{"formula": "trigonal LiNbO3", "case": "Fe dopant on a Li site (Fe_Li)", "xc": "r2SCAN with HSE06 band edges", "remark": "the carriers may be the host's own; a charge may not be stable; a further charge may be stable; this method missed its lab check", "highest stable charge [e]": 7}
{"formula": "tetragonal BaTiO3", "case": "Pt dopant on a Ba site (Pt_Ba)", "xc": "DD-RSH-CAM", "remark": "the perfect host is probably unstable at 0 K; a further charge may be stable", "highest stable charge [e]": 6, "lowest stable charge [e]": 0.00}